First-principles data

| crystal | space group | theory | remark | E_rel (reference: C2/m ordering, 56% unlike pairs) [meV/atom] |
|---|---|---|---|---|
| Ga3PAs2 | C2/c | DFT (LDA) | doubtful: it includes the strain energy of another functional's geometry | -1.355 |